Calculated properties

With HSEsol, we obtain for Cu2MnI4 [I-42m] a computed E_g of 3.20 eV.
With r²SCAN, we obtain for monoclinic Ga2CoMg [P21/c] an average volume per atom of 14.9 A^3/atom.